Task: estimate the r2SCAN on r2SCAN+rVV10 geometries result for a surface Pd atom (bonded to 9 Pd, and to C of the adsorbate; 0.1 Å above the adsorbate-free surface's top heavy atom) beside reacted MgCp2 (split into C5H5Mg (on Pd) and C5H5 (on Pd)) on pristine palladium (111) substrate (adsorbate coverage of 0.95 per nm²) (remark: other products may be lower).
Answer: Pd Bader charge (ground state) 0.07 e and Pd Bader charge (core-hole state, incl. hole charge) 0.24 e